Relaxed structures from a DFT study of Ta on Si's site at the Si core of the Frank partial of vacancy type in SiC (P63mc)

They can include metastable forms and reference structures, such as a clean host or a free molecule. Learned potentials proposed many of the starting structures, and made any amorphous part.

The defect in the perfect supercell (C384Si383Ta, net moment 1 μB), relaxed in r2SCAN:
768
Lattice="15.992 -20.1532 0 15.992 20.1532 0 0 0 12.3107" pbc="T T T"
C 10.661 -13.227 0
C 15.992 -13.223 -0.001
C 21.324 -13.224 -0.001
Si 14.214 -12.594 0
Si 19.546 -12.594 -0.001
C 8.885 -10.702 0
C 14.215 -10.7 0
C 19.545 -10.7 0
Si 10.662 -10.077 0
Si 15.992 -10.076 0
Si 21.322 -10.077 0
C 10.663 -8.189 0.001
C 15.992 -8.188 0
C 21.321 -8.189 0
Si 7.111 -7.56 0.001
Si 12.44 -7.558 0
Si 17.769 -7.557 0
Si 23.098 -7.558 0
C 7.116 -5.666 0.001
C 12.441 -5.663 0
C 17.769 -5.663 0
C 23.097 -5.664 0
Si 5.341 -5.042 0.001
Si 10.665 -5.04 0.001
Si 15.993 -5.039 0
Si 21.321 -5.039 0
Si 26.648 -5.04 -0.001
C 10.668 -3.151 0.001
C 15.993 -3.151 0
C 21.32 -3.151 0
Si 8.893 -2.52 0
Si 14.217 -2.52 0.001
Si 19.544 -2.52 0
Si 24.87 -2.52 -0.001
C 8.889 -0.625 0
C 14.217 -0.625 0.001
C 19.545 -0.625 0
C 24.873 -0.625 -0.001
Si 10.665 -0.001 0.001
Si 15.993 -0.002 0
Si 21.321 -0.001 0
C 5.337 1.891 0
C 10.664 1.887 0
C 15.993 1.887 0
C 21.322 1.887 0
Si 7.113 2.52 0
Si 12.44 2.518 0
Si 17.769 2.518 0
Si 23.099 2.519 -0.001
C 7.11 4.415 0
C 12.439 4.412 0
C 17.769 4.412 0
C 23.099 4.413 0
C 28.43 4.415 -0.001
Si 5.334 5.042 -0.001
Si 10.662 5.036 0
Si 15.992 5.035 0
Si 21.323 5.036 0
Si 26.653 5.038 -0.001
C 10.661 6.924 0
C 15.992 6.924 0.001
C 21.323 6.925 0
Si 8.884 7.556 0
Si 14.215 7.554 0
Si 19.546 7.555 0
Si 24.877 7.557 0
C 14.214 9.448 0
C 19.547 9.45 0
C 8.883 9.451 0
Si 10.66 10.073 0
Si 15.992 10.071 0
Si 21.325 10.072 0
C 10.659 11.962 0
C 15.99 11.96 -0.001
C 21.326 11.96 -0.001
Si 12.435 12.591 0
Si 17.769 12.591 0.001
C 12.434 14.488 -0.001
C 17.768 14.49 0.002
Si 15.101 -17.624 1.538
C 15.102 -15.732 1.538
Si 13.325 -15.112 1.538
Si 18.659 -15.111 1.539
C 13.326 -13.224 1.538
C 18.658 -13.223 1.539
Si 11.549 -12.595 1.539
Si 16.88 -12.593 1.539
C 11.55 -10.701 1.539
C 16.88 -10.699 1.539
C 22.21 -10.701 1.539
Si 7.997 -10.079 1.54
Si 13.327 -10.077 1.539
Si 18.657 -10.076 1.539
C 7.999 -8.191 1.54
C 13.327 -8.188 1.539
C 18.657 -8.188 1.539
C 23.986 -8.19 1.539
Si 9.776 -7.559 1.54
Si 15.104 -7.557 1.539
Si 20.433 -7.558 1.539
Si 25.762 -7.559 1.539
C 9.778 -5.664 1.54
C 15.105 -5.663 1.539
C 20.433 -5.663 1.539
C 25.762 -5.664 1.538
Si 8.003 -5.041 1.54
Si 13.329 -5.039 1.539
Si 18.657 -5.039 1.539
Si 23.985 -5.04 1.538
C 8.009 -3.152 1.541
C 13.33 -3.151 1.54
C 18.657 -3.151 1.539
C 23.983 -3.151 1.538
C 29.309 -3.15 1.538
Si 6.237 -2.519 1.542
Si 11.554 -2.52 1.54
Si 16.881 -2.52 1.539
Si 22.207 -2.52 1.538
Si 27.532 -2.52 1.538
C 6.227 -0.624 1.54
C 11.553 -0.625 1.54
C 16.881 -0.625 1.539
C 22.209 -0.625 1.538
C 27.54 -0.625 1.537
C 0.907 -0.452 1.52
Si 2.698 0.044 1.528
Si 8.003 0 1.54
Si 13.329 -0.002 1.539
Si 18.657 -0.001 1.539
Si 23.986 -0.001 1.538
Si 29.318 -0.001 1.535
C 2.683 1.921 1.539
C 8 1.889 1.539
C 13.328 1.887 1.539
C 18.658 1.887 1.539
C 23.987 1.888 1.538
C 29.318 1.889 1.537
Si 4.455 2.535 1.54
Si 9.776 2.519 1.539
Si 15.105 2.518 1.539
Si 20.434 2.518 1.539
Si 25.764 2.519 1.538
C 4.449 4.425 1.539
C 9.774 4.413 1.539
C 15.104 4.412 1.539
C 20.434 4.413 1.539
C 25.765 4.414 1.538
Si 7.998 5.038 1.539
Si 13.327 5.035 1.539
Si 18.658 5.036 1.539
Si 23.988 5.037 1.538
C 7.996 6.926 1.539
C 13.326 6.924 1.539
C 18.658 6.924 1.539
C 23.988 6.925 1.539
Si 6.219 7.558 1.539
Si 11.549 7.555 1.539
Si 16.881 7.554 1.539
Si 22.212 7.556 1.539
C 11.548 9.449 1.539
C 16.881 9.449 1.539
C 22.212 9.45 1.54
Si 7.995 10.075 1.539
Si 13.325 10.071 1.539
Si 18.658 10.072 1.539
C 13.323 11.959 1.539
C 18.66 11.961 1.54
Si 15.099 12.586 1.539
Si 20.443 12.585 1.541
C 15.099 14.481 1.539
C 20.453 14.474 1.542
Si 13.322 15.111 1.538
Si 18.68 15.092 1.54
C 2.811 -3.188 1.551
Ta 16.869 17.66 1.553
Si 15.993 -20.127 3.083
C 15.984 -18.24 3.088
Si 17.77 -17.625 3.079
C 17.769 -15.732 3.078
Si 15.991 -15.111 3.079
C 10.661 -13.227 3.078
C 15.992 -13.223 3.078
C 21.324 -13.224 3.079
Si 14.215 -12.594 3.078
Si 19.546 -12.594 3.078
C 8.885 -10.702 3.079
C 14.215 -10.7 3.078
C 19.545 -10.7 3.078
Si 10.662 -10.077 3.078
Si 15.992 -10.076 3.078
Si 21.322 -10.077 3.078
C 10.663 -8.189 3.079
C 15.992 -8.188 3.078
C 21.321 -8.189 3.078
Si 7.112 -7.56 3.08
Si 12.44 -7.558 3.078
Si 17.769 -7.557 3.078
Si 23.098 -7.558 3.078
C 7.117 -5.666 3.081
C 12.441 -5.663 3.079
C 17.769 -5.663 3.078
C 23.097 -5.664 3.077
Si 5.343 -5.042 3.083
Si 10.666 -5.04 3.079
Si 15.993 -5.039 3.078
Si 21.321 -5.039 3.077
Si 26.649 -5.041 3.078
C 5.371 -3.152 3.095
C 10.668 -3.151 3.079
C 15.993 -3.151 3.078
C 21.32 -3.151 3.077
C 26.645 -3.152 3.078
Si 3.604 -2.52 3.099
Si 8.893 -2.52 3.081
Si 14.217 -2.52 3.078
Si 19.544 -2.52 3.077
Si 24.87 -2.52 3.077
C 3.566 -0.619 3.075
C 8.89 -0.625 3.079
C 14.217 -0.625 3.078
C 19.545 -0.625 3.078
C 24.874 -0.625 3.077
C 30.211 -0.626 3.075
Si 5.342 0.003 3.08
Si 10.665 -0.001 3.079
Si 15.993 -0.002 3.078
Si 21.321 -0.001 3.077
Si 26.651 -0.001 3.076
C 5.337 1.892 3.078
C 10.664 1.887 3.078
C 15.993 1.887 3.078
C 21.322 1.887 3.077
C 26.652 1.888 3.076
Si 7.113 2.521 3.079
Si 12.44 2.518 3.078
Si 17.769 2.518 3.078
Si 23.099 2.519 3.077
Si 28.429 2.52 3.077
C 7.11 4.415 3.078
C 12.439 4.412 3.078
C 17.769 4.412 3.078
C 23.099 4.413 3.077
C 28.43 4.415 3.077
Si 5.334 5.042 3.079
Si 10.662 5.036 3.078
Si 15.992 5.035 3.078
Si 21.323 5.036 3.078
Si 26.653 5.038 3.077
C 10.661 6.924 3.078
C 15.992 6.924 3.078
C 21.323 6.925 3.078
Si 8.884 7.556 3.078
Si 14.215 7.554 3.078
Si 19.546 7.555 3.078
Si 24.877 7.557 3.078
C 14.214 9.448 3.078
C 19.547 9.45 3.079
C 8.883 9.451 3.078
Si 10.659 10.073 3.078
Si 15.992 10.07 3.079
Si 21.325 10.072 3.08
C 10.658 11.962 3.078
C 15.99 11.959 3.081
C 21.327 11.959 3.081
Si 12.435 12.59 3.078
Si 17.77 12.588 3.08
C 12.434 14.486 3.078
C 17.77 14.484 3.079
Si 15.974 15.065 3.105
Si 14.178 17.629 3.103
C 15.911 16.927 3.202
Si 15.099 -17.621 4.621
C 15.1 -15.729 4.62
Si 13.324 -15.111 4.617
Si 18.658 -15.112 4.617
C 13.325 -13.224 4.616
C 18.658 -13.224 4.617
Si 11.549 -12.595 4.617
Si 16.881 -12.593 4.617
C 11.55 -10.7 4.617
C 16.88 -10.699 4.617
C 22.21 -10.701 4.617
Si 7.997 -10.079 4.618
Si 13.327 -10.077 4.617
Si 18.657 -10.076 4.617
C 7.999 -8.19 4.619
C 13.328 -8.188 4.617
C 18.657 -8.188 4.617
C 23.986 -8.19 4.616
Si 9.775 -7.558 4.618
Si 15.104 -7.557 4.617
Si 20.433 -7.558 4.616
Si 25.762 -7.56 4.617
C 9.778 -5.664 4.619
C 15.105 -5.663 4.617
C 20.433 -5.663 4.616
C 25.76 -5.665 4.616
Si 8.004 -5.04 4.62
Si 13.329 -5.039 4.617
Si 18.657 -5.039 4.616
Si 23.984 -5.04 4.616
C 8.013 -3.151 4.625
C 13.33 -3.151 4.617
C 18.656 -3.151 4.616
C 23.982 -3.151 4.616
C 29.288 -3.158 4.632
C 2.668 -3.15 4.62
Si 6.242 -2.519 4.628
Si 11.555 -2.52 4.618
Si 16.881 -2.52 4.617
Si 22.207 -2.52 4.616
Si 27.523 -2.522 4.623
C 0.889 -0.628 4.612
C 6.228 -0.623 4.62
C 11.553 -0.625 4.618
C 16.881 -0.625 4.617
C 22.209 -0.625 4.616
C 27.539 -0.626 4.615
Si 2.67 -0.001 4.614
Si 8.003 0 4.619
Si 13.329 -0.002 4.617
Si 18.657 -0.001 4.616
Si 23.985 -0.001 4.615
Si 29.317 0.001 4.616
C 2.666 1.889 4.615
C 8 1.889 4.618
C 13.329 1.887 4.617
C 18.657 1.887 4.616
C 23.987 1.888 4.616
C 29.316 1.89 4.616
Si 4.444 2.52 4.616
Si 9.776 2.519 4.618
Si 15.105 2.518 4.617
Si 20.434 2.518 4.616
Si 25.763 2.519 4.615
C 4.443 4.415 4.616
C 9.774 4.413 4.617
C 15.104 4.412 4.617
C 20.434 4.413 4.616
C 25.764 4.413 4.616
Si 7.998 5.037 4.617
Si 13.327 5.035 4.617
Si 18.658 5.036 4.617
Si 23.988 5.037 4.616
C 7.996 6.926 4.617
C 13.326 6.923 4.617
C 18.658 6.924 4.617
C 23.988 6.925 4.617
Si 6.22 7.558 4.617
Si 11.549 7.554 4.617
Si 16.881 7.554 4.617
Si 22.212 7.555 4.617
C 11.547 9.447 4.617
C 16.881 9.448 4.617
C 22.212 9.45 4.618
Si 7.995 10.075 4.617
Si 13.323 10.068 4.617
Si 18.658 10.072 4.618
C 13.319 11.953 4.618
C 18.659 11.96 4.619
Si 15.095 12.574 4.627
Si 20.436 12.593 4.618
C 15.086 14.456 4.638
C 20.437 14.49 4.618
Si 13.316 15.104 4.623
Si 18.659 15.112 4.618
Si 16.873 17.627 4.648
C 15.991 -18.263 6.154
Si 17.769 -17.633 6.155
C 17.768 -15.738 6.155
Si 15.991 -15.111 6.156
C 10.661 -13.227 6.155
C 15.993 -13.223 6.156
C 21.323 -13.227 6.155
Si 14.215 -12.594 6.155
Si 19.546 -12.595 6.155
C 8.885 -10.702 6.156
C 14.215 -10.7 6.155
C 19.545 -10.7 6.155
Si 10.662 -10.077 6.156
Si 15.992 -10.076 6.155
Si 21.322 -10.077 6.155
C 10.663 -8.189 6.157
C 15.992 -8.188 6.155
C 21.321 -8.189 6.155
Si 7.109 -7.558 6.157
Si 12.44 -7.558 6.156
Si 17.769 -7.557 6.155
Si 23.097 -7.559 6.155
C 7.11 -5.663 6.157
C 12.442 -5.663 6.156
C 17.769 -5.663 6.155
C 23.096 -5.664 6.154
Si 5.334 -5.039 6.158
Si 10.666 -5.039 6.157
Si 15.993 -5.039 6.156
Si 21.32 -5.039 6.155
Si 26.645 -5.042 6.157
C 5.337 -3.15 6.159
C 10.67 -3.151 6.159
C 15.994 -3.151 6.155
C 21.318 -3.151 6.154
C 26.638 -3.153 6.158
Si 3.559 -2.519 6.16
Si 8.895 -2.52 6.16
Si 14.218 -2.52 6.156
Si 19.543 -2.52 6.155
Si 24.866 -2.52 6.156
C 3.557 -0.625 6.155
C 8.891 -0.625 6.158
C 14.217 -0.625 6.156
C 19.544 -0.625 6.155
C 24.872 -0.625 6.154
C 30.205 -0.627 6.153
Si -0.002 0 6.152
Si 5.335 0 6.156
Si 10.666 -0.001 6.157
Si 15.993 -0.001 6.156
Si 21.321 -0.001 6.155
Si 26.649 -0.001 6.154
C 5.332 1.888 6.156
C 10.664 1.887 6.156
C 15.993 1.887 6.155
C 21.322 1.887 6.155
C 26.651 1.888 6.154
Si 7.11 2.519 6.156
Si 12.441 2.518 6.156
Si 17.77 2.518 6.155
Si 23.098 2.519 6.154
Si 28.427 2.52 6.154
C 7.108 4.413 6.156
C 12.439 4.412 6.156
C 17.77 4.412 6.155
C 23.099 4.413 6.155
C 28.428 4.415 6.155
Si 5.331 5.038 6.155
Si 10.662 5.036 6.156
Si 15.993 5.035 6.156
Si 21.323 5.036 6.155
Si 26.652 5.038 6.155
C 10.661 6.924 6.156
C 15.992 6.923 6.156
C 21.323 6.925 6.156
Si 8.884 7.556 6.156
Si 14.215 7.553 6.156
Si 19.546 7.555 6.156
Si 24.876 7.557 6.156
C 14.214 9.447 6.156
C 19.547 9.45 6.157
C 8.883 9.45 6.156
Si 10.659 10.072 6.156
Si 15.993 10.067 6.158
Si 21.323 10.074 6.156
C 10.657 11.961 6.156
C 15.993 11.953 6.16
C 21.324 11.964 6.157
Si 12.433 12.589 6.157
Si 17.768 12.591 6.157
C 12.428 14.483 6.159
C 17.767 14.487 6.156
Si 15.986 15.104 6.161
C 15.986 16.994 6.174
Si 14.206 17.63 6.159
Si 15.102 -17.632 7.692
C 15.102 -15.737 7.693
Si 13.325 -15.114 7.693
Si 18.657 -15.115 7.694
C 13.327 -13.226 7.694
C 18.658 -13.226 7.694
Si 11.55 -12.595 7.694
Si 16.881 -12.593 7.694
C 11.55 -10.701 7.695
C 16.881 -10.699 7.694
C 22.21 -10.702 7.694
Si 7.997 -10.078 7.695
Si 13.327 -10.077 7.694
Si 18.657 -10.076 7.694
C 7.997 -8.189 7.695
C 13.328 -8.189 7.695
C 18.657 -8.188 7.694
C 23.984 -8.191 7.694
Si 9.775 -7.558 7.695
Si 15.104 -7.557 7.694
Si 20.433 -7.558 7.694
Si 25.76 -7.561 7.694
C 9.776 -5.663 7.695
C 15.105 -5.663 7.695
C 20.433 -5.663 7.694
C 25.757 -5.666 7.694
Si 7.999 -5.039 7.696
Si 13.33 -5.039 7.695
Si 18.657 -5.039 7.694
Si 23.981 -5.04 7.693
C 2.666 -3.151 7.697
C 8.002 -3.15 7.696
C 13.332 -3.151 7.695
C 18.657 -3.151 7.694
C 23.977 -3.152 7.693
C 29.308 -3.155 7.692
Si 6.225 -2.519 7.697
Si 11.557 -2.52 7.695
Si 16.881 -2.52 7.694
Si 22.204 -2.52 7.693
Si 27.531 -2.522 7.693
C 0.889 -0.625 7.689
C 6.224 -0.624 7.695
C 11.554 -0.625 7.695
C 16.881 -0.625 7.694
C 22.208 -0.625 7.693
C 27.538 -0.626 7.692
Si 2.667 -0.001 7.693
Si 8.001 -0.001 7.695
Si 13.33 -0.001 7.695
Si 18.657 -0.001 7.694
Si 23.984 -0.001 7.693
Si 29.315 -0.001 7.691
C 2.666 1.888 7.694
C 7.998 1.888 7.695
C 13.329 1.887 7.695
C 18.658 1.887 7.694
C 23.986 1.888 7.693
C 29.316 1.888 7.692
Si 4.443 2.519 7.694
Si 9.775 2.518 7.695
Si 15.105 2.518 7.695
Si 20.434 2.518 7.694
Si 25.762 2.519 7.693
C 4.442 4.414 7.694
C 9.774 4.412 7.695
C 15.104 4.412 7.695
C 20.434 4.412 7.694
C 25.763 4.414 7.693
Si 7.997 5.037 7.695
Si 13.328 5.035 7.695
Si 18.658 5.035 7.694
Si 23.987 5.037 7.694
C 7.996 6.925 7.694
C 13.326 6.923 7.695
C 18.658 6.923 7.695
C 23.988 6.926 7.694
Si 6.219 7.557 7.694
Si 11.549 7.554 7.695
Si 16.881 7.553 7.695
Si 22.211 7.556 7.695
C 11.548 9.449 7.694
C 16.882 9.445 7.695
C 22.212 9.451 7.695
Si 7.994 10.074 7.694
Si 13.325 10.07 7.695
Si 18.658 10.073 7.695
C 13.323 11.958 7.695
C 18.658 11.962 7.696
Si 15.1 12.587 7.695
Si 20.435 12.595 7.696
C 15.097 14.482 7.696
C 20.435 14.49 7.696
Si 13.319 15.108 7.694
Si 18.657 15.112 7.696
Si 16.878 17.631 7.695
Si 15.989 -20.153 9.226
C 15.99 -18.263 9.23
Si 17.768 -17.633 9.232
C 17.768 -15.738 9.233
Si 15.992 -15.111 9.23
C 10.661 -13.227 9.233
C 15.993 -13.223 9.232
C 21.323 -13.227 9.233
Si 14.215 -12.594 9.232
Si 19.546 -12.595 9.232
C 8.885 -10.702 9.233
C 14.215 -10.7 9.233
C 19.545 -10.7 9.233
Si 10.662 -10.077 9.233
Si 15.992 -10.076 9.233
Si 21.322 -10.077 9.233
C 10.663 -8.189 9.233
C 15.992 -8.188 9.233
C 21.321 -8.189 9.233
Si 7.109 -7.558 9.234
Si 12.44 -7.558 9.233
Si 17.769 -7.557 9.233
Si 23.097 -7.558 9.233
C 7.11 -5.663 9.235
C 12.441 -5.663 9.233
C 17.769 -5.663 9.233
C 23.096 -5.664 9.233
Si 5.333 -5.039 9.235
Si 10.665 -5.039 9.233
Si 15.993 -5.039 9.233
Si 21.32 -5.039 9.233
Si 26.644 -5.041 9.23
C 5.335 -3.15 9.235
C 10.669 -3.151 9.233
C 15.994 -3.151 9.233
C 21.319 -3.151 9.233
C 26.636 -3.152 9.226
Si 3.557 -2.519 9.234
Si 8.894 -2.52 9.232
Si 14.218 -2.52 9.234
Si 19.544 -2.52 9.233
Si 24.865 -2.52 9.229
C 3.557 -0.625 9.232
C 8.89 -0.625 9.233
C 14.217 -0.625 9.234
C 19.544 -0.625 9.233
C 24.871 -0.625 9.231
C 30.204 -0.625 9.229
Si 5.335 0 9.233
Si 10.666 -0.001 9.233
Si 15.993 -0.001 9.233
Si 21.321 -0.001 9.233
Si 26.648 0 9.23
C 5.332 1.888 9.233
C 10.664 1.887 9.233
C 15.993 1.887 9.233
C 21.322 1.887 9.233
C 26.65 1.888 9.231
Si 7.11 2.519 9.233
Si 12.44 2.518 9.233
Si 17.77 2.518 9.233
Si 23.098 2.519 9.232
Si 28.426 2.521 9.23
C 7.108 4.413 9.233
C 12.439 4.412 9.233
C 17.77 4.412 9.233
C 23.099 4.413 9.233
C 28.428 4.415 9.231
Si 5.331 5.038 9.233
Si 10.662 5.036 9.233
Si 15.993 5.035 9.233
Si 21.323 5.036 9.233
Si 26.652 5.038 9.232
C 10.661 6.924 9.233
C 15.992 6.923 9.234
C 21.323 6.925 9.233
Si 8.884 7.556 9.233
Si 14.215 7.554 9.233
Si 19.546 7.555 9.233
Si 24.876 7.557 9.233
C 14.214 9.447 9.233
C 8.883 9.45 9.233
C 19.547 9.45 9.234
Si 10.659 10.073 9.233
Si 15.992 10.069 9.233
Si 21.323 10.075 9.234
C 10.657 11.961 9.233
C 15.992 11.956 9.232
C 21.324 11.964 9.234
Si 12.433 12.59 9.232
Si 17.768 12.592 9.234
C 12.428 14.484 9.23
C 17.766 14.489 9.235
Si 15.986 15.107 9.231
C 15.983 16.998 9.217
Si 14.204 17.632 9.227
Si 16.871 17.627 10.745
Si 15.096 -17.618 10.763
C 15.1 -15.728 10.766
Si 13.324 -15.111 10.77
Si 18.658 -15.112 10.771
C 13.325 -13.224 10.771
C 18.658 -13.224 10.771
Si 11.549 -12.594 10.772
Si 16.881 -12.593 10.771
C 11.55 -10.7 10.772
C 16.88 -10.699 10.772
C 22.21 -10.701 10.771
Si 7.997 -10.079 10.772
Si 13.327 -10.077 10.772
Si 18.657 -10.076 10.772
C 7.998 -8.19 10.772
C 13.328 -8.188 10.772
C 18.657 -8.188 10.772
C 23.986 -8.19 10.772
Si 9.775 -7.558 10.772
Si 15.104 -7.557 10.772
Si 20.433 -7.558 10.772
Si 25.762 -7.559 10.772
C 9.778 -5.664 10.772
C 15.105 -5.663 10.772
C 20.433 -5.663 10.772
C 25.76 -5.665 10.771
Si 8.002 -5.04 10.772
Si 13.329 -5.039 10.772
Si 18.657 -5.039 10.772
Si 23.984 -5.04 10.771
C 8.01 -3.151 10.769
C 13.33 -3.151 10.772
C 18.656 -3.151 10.772
C 23.982 -3.151 10.771
C 29.282 -3.154 10.751
C 2.665 -3.15 10.776
Si 6.237 -2.519 10.767
Si 11.555 -2.52 10.772
Si 16.881 -2.52 10.772
Si 22.207 -2.52 10.771
Si 27.519 -2.52 10.761
C 0.888 -0.626 10.762
C 6.228 -0.624 10.77
C 11.553 -0.625 10.772
C 16.881 -0.625 10.772
C 22.209 -0.625 10.771
C 27.536 -0.624 10.768
Si 2.668 -0.001 10.771
Si 8.003 0 10.771
Si 13.329 -0.002 10.772
Si 18.657 -0.001 10.772
Si 23.985 -0.001 10.771
Si 29.313 0.002 10.766
C 2.666 1.889 10.772
C 8 1.888 10.772
C 13.329 1.887 10.772
C 18.658 1.887 10.772
C 23.987 1.888 10.771
C 29.315 1.892 10.767
Si 4.444 2.52 10.772
Si 9.776 2.519 10.772
Si 15.105 2.518 10.772
Si 20.434 2.518 10.772
Si 25.763 2.519 10.771
C 4.443 4.415 10.772
C 9.774 4.413 10.772
C 15.104 4.412 10.772
C 20.434 4.413 10.772
C 25.764 4.414 10.771
Si 7.998 5.037 10.772
Si 13.327 5.035 10.772
Si 18.658 5.036 10.772
Si 23.988 5.037 10.771
C 7.996 6.926 10.772
C 13.326 6.924 10.772
C 18.658 6.924 10.772
C 23.988 6.925 10.772
Si 6.22 7.558 10.771
Si 11.549 7.554 10.772
Si 16.881 7.554 10.772
Si 22.212 7.556 10.772
C 11.547 9.448 10.772
C 16.881 9.448 10.773
C 22.212 9.45 10.772
Si 7.995 10.075 10.772
Si 13.324 10.069 10.772
Si 18.658 10.073 10.773
C 13.32 11.956 10.771
C 18.658 11.962 10.773
Si 15.096 12.58 10.766
Si 20.436 12.594 10.774
C 15.088 14.467 10.758
C 20.436 14.49 10.775
Si 13.314 15.108 10.766
Si 18.658 15.114 10.774
C 15.904 16.953 12.197
Si 15.993 -20.114 12.282
C 15.983 -18.234 12.296
Si 17.77 -17.625 12.308
C 17.769 -15.732 12.309
Si 15.991 -15.111 12.309
C 5.363 -3.152 12.303
C 26.644 -3.151 12.309
Si 3.593 -2.524 12.301
C 3.568 -0.624 12.307
C 30.208 -0.62 12.303
Si 5.343 0.001 12.309
Si 26.65 -0.001 12.309
C 26.652 1.888 12.309
Si 28.429 2.52 12.309
Si 15.977 15.084 12.29
Si 14.169 17.634 12.28
